Calculated properties

According to DFT-LDA, a sheet of 1T-NbSe2 in P-3m1 (3 layers) has an average DOS within approximately ±0.2 eV of the Fermi level of 0.556 states/eV per atom.

According to DFT (PBEsol), the (0 1 0) Ag2PdSn surface in P2_1/m, #11 (4.7 Å film) (remark: doubtful) has an average DOS within approximately ±0.2 eV of the Fermi level of 0.416 states/eV per atom.

According to DFT (PBE), the (11-20) surface of NbMoCN in P63mc (7.3 Å film) has an average DOS within approximately ±0.2 eV of the Fermi level of 0.665 states/eV per atom.

According to DFT (PBE), the (110) surface of TiNi2Al in Fm-3m (8.3 Å film) has an average DOS within approximately ±0.2 eV of the Fermi level of 0.740 states/eV per atom.

At the PBEsol+SOC level, the (0001) dhcp Au surface (7.2 Å film) shows an average DOS within approximately ±0.2 eV of the Fermi level of 0.341 states/eV per atom.

At the DFT (PBE) level, the (1 1 0) B2 BeCo surface (11.0 Å film) shows an average DOS within approximately ±0.2 eV of the Fermi level of 1.033 states/eV per atom, a spin polarisation near the Fermi level of -53.49 % and a largest local spin magnetic moment μ_spin of 0.989 μB.

According to DFT (PBE), Si2CGe in P3m1 has an average DOS within approximately ±0.2 eV of the Fermi level of 0.244 states/eV per atom.

At the DFT (PBEsol) level, the (0 1 0) PdAg2ZnAl4 surface in Amm2, #38 (4.5 Å film) shows an average DOS within approximately ±0.2 eV of the Fermi level of 0.517 states/eV per atom.

According to DFT (PBE), the (110) surface of Na2CdSi in F-43m (9.9 Å film) (remark: doubtful) has an average DOS within approximately ±0.2 eV of the Fermi level of 0.073 states/eV per atom.

At the DFT (PBEsol) level, a (0001) thin film of Co (about 12 Å thick) shows an average DOS within approximately ±0.2 eV of the Fermi level of 0.850 states/eV per atom, a spin polarisation near the Fermi level of -62.86 % and a largest local spin magnetic moment μ_spin of 1.772 μB.

According to r2SCAN meta-GGA, TiAlN2 in P3m1, #156 has an average DOS within approximately ±0.2 eV of the Fermi level of 0.502 states/eV per atom and an average band velocity magnitude at EF of 2.083 10⁵ m/s.

At the DFT (PBE) level, CrFeTe2 in P-3m1, #164 shows an average DOS within approximately ±0.2 eV of the Fermi level of 0.491 states/eV per atom, an average band velocity magnitude at EF of 3.768 10⁵ m/s, a spin polarisation near the Fermi level of 67.29 % and a largest local spin magnetic moment μ_spin of 3.057 μB.

At the DFT (PBE) level, the (1 1 1) Ta surface in Im-3m, #229 (9.6 Å film) shows an average DOS within approximately ±0.2 eV of the Fermi level of 1.241 states/eV per atom.

At the r2SCAN meta-GGA level, B2CTe in P3m1, #156 shows an average DOS within approximately ±0.2 eV of the Fermi level of 0.196 states/eV per atom and an average band velocity magnitude at EF of 6.549 10⁵ m/s.

According to DFT-LDA, a free-standing 2D crystal of Mo3SnTe8 in Pm, #6 (2 layers) has an average DOS within approximately ±0.2 eV of the Fermi level of 0.470 states/eV per atom.

According to DFT (PBE), B2 FeCo has an average DOS within approximately ±0.2 eV of the Fermi level of 0.678 states/eV per atom, an average band velocity magnitude at EF of 4.016 10⁵ m/s, a spin polarisation near the Fermi level of -55.82 % and a largest local spin magnetic moment μ_spin of 2.850 μB. As measured, FeCo (Pm-3m) has an ordered moment of 2.9 μB (for Fe).

According to DFT (PBE), the (100) surface of La3Ni2B2N3 in I4/mmm (5.6 Å film) has an average DOS within approximately ±0.2 eV of the Fermi level of 0.472 states/eV per atom.

According to DFT-LDA, a free-standing 2D crystal of Fe2PBr in P4mm, #99 (3 layers) has an average DOS within approximately ±0.2 eV of the Fermi level of 0.713 states/eV per atom, a spin polarisation near the Fermi level of -23.10 % and a largest local spin magnetic moment μ_spin of 2.296 μB.

At the DFT (PBE) level, the (1 0 0) ordered HfGe0.5Si1.5 surface in C2, #5 (8.8 Å film) shows an average DOS within approximately ±0.2 eV of the Fermi level of 0.437 states/eV per atom.

According to DFT (PBE), Ni2GeSi in P21/m has an average DOS within approximately ±0.2 eV of the Fermi level of 0.291 states/eV per atom.

At the DFT-LDA level, Pd3In in Pm-3m, #221 shows an average DOS within approximately ±0.2 eV of the Fermi level of 0.783 states/eV per atom and an average band velocity magnitude at EF of 3.648 10⁵ m/s.

According to r2SCAN meta-GGA, the (110) surface of Si3C in Imm2 (9.7 Å film) has an average DOS within approximately ±0.2 eV of the Fermi level of 0.149 states/eV per atom.

According to rev-vdW-DF2, the (1 1 0) ordered Ta0.5Nb0.5C surface in P4/mmm, #123 (4.4 Å film) (remark: doubtful) has an average DOS within approximately ±0.2 eV of the Fermi level of 0.397 states/eV per atom.

At the DFT (PBE) level, RuNiAl2 in P4/mmm shows an average DOS within approximately ±0.2 eV of the Fermi level of 0.353 states/eV per atom and an average band velocity magnitude at EF of 5.315 10⁵ m/s.